Simulation summary

With LAK, we obtain for HfZrTiN3 in P3m1 (+2% axial strain in the [0001] direction) a N(E) within ~0.2 eV of EF of 0.335 states/eV per atom.